{"formula": "hydroxylated α-phase Al2O3(0001) at 15.3 bridging OH per nm²", "case": "reaction O-H* + O-Zr(NEtMe)3* → (O)2Zr(NEtMe)2* + HNEtMe (later ligand exchange; following O-H* + Zr(NEtMe)4 → O-Zr(NEtMe)3* + HNEtMe; the grafted Zr is bonded to one O and two OH of the surface), 1.37 nm² cell", "xc": "HSE06-D3(BJ)//r2SCAN+rVV10", "computed thin-slab band gap with surface states for the starting surface [eV]": 4.26, "vacuum-referenced highest occupied level of the unreacted slab [eV]": -5.14, "lowest unoccupied orbital energy of the unreacted slab on the vacuum scale [eV]": -0.87, "computed band gap of the thin slab at the transition state (surface states included) [eV]": 4.46, "computed thin-slab E_g including surface states after reaction and desorption of any gaseous byproduct [eV]": 4.20, "post-reaction HOMO level of the slab relative to E_vac (any gaseous by-product removed) [eV]": -5.17}
{"formula": "(101) face of α-cristobalite (SiO2) bearing 4.9 single silanols (≡Si–OH) per square nanometre", "case": "reaction O-AlMe2* + AcOH → O-AlMe(OAc)* + CH4 (co-reactant's ligand exchange; following O-H* + AlMe3 → O-AlMe2* + CH4; the grafted Al is bonded to one O and one OH of the surface), 1.63 nm² cell", "xc": "HSE06-D3(BJ)//r2SCAN+rVV10", "computed thin-slab band gap with surface states for the starting surface [eV]": 5.94, "vacuum-referenced highest occupied level of the unreacted slab [eV]": -7.31, "lowest unoccupied orbital energy of the unreacted slab on the vacuum scale [eV]": -1.37, "computed band gap of the thin slab at the transition state (surface states included) [eV]": 6.03, "computed thin-slab E_g including surface states after reaction and desorption of any gaseous byproduct [eV]": 6.57, "post-reaction HOMO level of the slab relative to E_vac (any gaseous by-product removed) [eV]": -7.78}